DFT results

formula; space group; theory; result
NbReO₆; I4mm; HSE06; calculated smallest direct gap 1.45 eV
CaBe₂Sb₂; P3̄m1; r²SCAN; mean atomic volume 22 Å3/atom